Computed values

Compound  Symmetry  System  Method  Remark  Result
matlockite-type BaFBr  P4/nmm  neutral Ba vacancy, 24-atom cell  PBE  doubtful  net spin moment of the cell 0.000 μB
monoclinic Ge3SSeTe  #8  (010) facet, film thickness 5.9 Å  PBEsol  -  ionization potential 4.78 eV
rhombohedral Bi  -  (10$\bar{1}$1) facet, 18.9 Å thin film  LDA  -  density of states within about 0.2 eV of the Fermi level 0.240 states/eV per atom
FeB-type TiSi  -  -  LDA  -  density of states within about 0.2 eV of the Fermi level 0.289 states/eV per atom
Ni$_{2}$CuSn  Ama2, no. 40  (100) facet, 6.4 Å thin film  PBE  -  work function 4.46 eV
PbSnSSe  R3m, no. 160  (11$\bar{2}$0) facet, 6.4 Å thin film  HSE06  -  electron affinity 3.80 eV
MgZnF4  P-421m  -  HSE06  -  calculated smallest direct gap 7.477 eV
Ag$_{9}$Ga$_{2}$Sn  P$\bar{3}$, no. 147  $\mathrm{Sn_{Ga}}^{0}$ center, 36-atom supercell, elemental reference states  MACE-MPA-0 (machine-learned potential)  -  formation energy 0.04 eV
Pd$_{4}$Te$_{7}$Se  R3, no. 146  -  PBEsol  -  formation energy -0.32 eV/atom
Cu3In2AlO6  C2/m  (100) surface, 7.1 Å film  LDA  doubtful: the gap is so narrow that the bands may be crossed or inverted  calculated band gap 0.09 eV
HfGeSn$_{2}$O$_{8}$  I$\bar{4}$m2, no. 119  -  r²SCAN  -  hole mass (harmonic mean over directions) 1.687 m_e
SnSSe  P6$_{3}$mc, no. 186  $\mathrm{P_{Se}}$ center, biaxially strained by +0.75% in the ordered crystal's own (0001) plane, 1 out of 8  LDA  doubtful: the moment doesn't fit the electron count, so bands are partly filled on this k-mesh  net spin moment of the cell 0.832 μB; largest spin moment on one atom 0.117 μB
AgAlSeTe  Cc  -  HSE06@PBE  -  calculated band gap 1.91 eV
FeCl$_{3}$  -  sheet  PBEsol  not the ground state  ionization potential 7.00 eV
ThCr2Si2-type BaRh$_{2}$As$_{2}$  I4/mmm, no. 139  -  PBEsol  -  density of states within about 0.4 eV of the Fermi level 0.619 states/eV per atom
MgLu$_{2}$S$_{4}$  I4$_{1}$/amd, no. 141  $\mathrm{Cd_{Mg}}$ center, 1 of 4 replaced  PBEsol  -  substitution energy 1.62 eV
PbF2  Fm-3m  (111) surface, 13.6 Å film  LDA  doubtful: it includes the strain energy of another functional's geometry  surface energy 0.34 J/m2
Al$_{2}$Se$_{3}$  Cc, no. 9  (010) facet, 6.7 Å thin film  CHGNet 0.3.0 (machine-learned potential)  -  surface energy 0.02 J/m2
SnSi2CGe2  P3m1  B substituting for Si (next to 1 C), under -2% of biaxial strain in the (0001) plane (on the ordered crystal's own axes), 25% B  PBEsol  doubtful  net spin moment of the cell 0.256 μB; largest spin moment on one atom 0.021 μB
MnPSe3  R-3  sheet, 1 layer  LDA  not the ground state; doubtful: it includes the strain energy of another functional's geometry  formation energy -0.05 eV/atom
HgZn$_{4}$Se$_{2}$STe$_{2}$  R3m, no. 160  -  r2SCAN+SOC  doubtful: it includes the strain energy of another functional's geometry  energy of mixing from HgZn4Se3Te2 and HgZn4S3Te2 in the R3m structure 3.437 meV/atom
rock-salt HfN  -  -  AM05  -  density of states within about 0.4 eV of the Fermi level 0.300 states/eV per atom
Zn$_{4}$SSe$_{3}$  R3m, no. 160  (11$\bar{2}$0) facet, 5.9 Å thin film  PBEsol  -  ionization potential 5.74 eV
NaBiS$_{2}$  R$\bar{3}$m, no. 166  (11$\bar{2}$0) facet, 4.0 Å thin film  revPBE+D3(BJ)  doubtful: it includes the strain energy of another functional's geometry  surface energy 0.61 J/m2